DFT results

We ran PBEsol+DMFT on beta-Co2As2O7 in C2/m (at 15 GPa) and found that its largest long-lived d-shell local moment in the paramagnetic state is 2.868 Bohr magnetons and its maximum instantaneous local moment of a d shell is 2.894 Bohr magnetons.